According to HSE06+SOC, InAs0.1875Sb0.8125/In0.6875Al0.3125Sb on In0.6875Al0.3125Sb(001) (remark: a layer has next to no gap) has a conduction band lineup (In0.6875Al0.3125Sb measured from InAs0.1875Sb0.8125) of 0.571 eV, a valence band lineup (InAs0.1875Sb0.8125 measured from In0.6875Al0.3125Sb) of 0.076 eV, a calculated band gap E_g of InAs0.1875Sb0.8125 of -0.014 eV and a calculated band gap E_g of In0.6875Al0.3125Sb of 0.634 eV. According to r2SCAN+rVV10 with HSE06 band edges, a P4/nmm ZrSiS (001) contact on Ama2 Sr2SnS4 (100) (remark: this method failed a lab check: a barrier's change between two metals on one substrate) has an n-SBH of 2.33 eV and a p-SBH of 1.26 eV. According to r²SCAN, the Ga2AsP (110)/AuCu3 interface has an interface energy of 0.94 J m⁻². According to r2SCAN+rVV10 with HSE06 band edges, P2/c YTaO4 (001) on I-42m Cu2CdSnTe4 (101) has a valence band lineup (YTaO4 measured from Cu2CdSnTe4) of -3.73 eV and a conduction band lineup (YTaO4 measured from Cu2CdSnTe4) of 1.39 eV.